Simulation summary

Bi substituting for Zn in ZnBr2 (P42/nmc) (1 in 8) was studied in TASK, where its calculated width of the largest electronic gap close to E$_F$ equals 1.915 eV and its calculated occupied-unoccupied gap equals 1.721 eV.

Within r²SCAN, a Sb-on-Si substitution (Sb$_{\mathrm{Si}}$) (site 3 of 4) in SnSi$_2$N$_4$ (Pm) (on 1 of 8 sublattice sites) is found to have a substitution energy of 6.25 eV.

Within PET-MAD-S 1.6 (machine-learned potential), BaIrP (Cmce) is found to have a VRH shear modulus G of 37.50 GPa, a Young's modulus (Voigt–Reuss–Hill average) of 99.08 GPa, a Hill-averaged Poisson ratio of 0.321, a longitudinal acoustic velocity (polycrystalline average) of 4.195 km/s, a polycrystalline transverse sound velocity of 2.154 km/s and a θ$_D$^el of 246.7 K.

Within PET-OMAD-S (machine-learned potential), a Pb-on-Si substitution (Pb$_{\mathrm{Si}}$) in monoclinic Pt$_3$Si (on 1 of 8 sublattice sites) is found to have a substitution energy of 2.73 eV.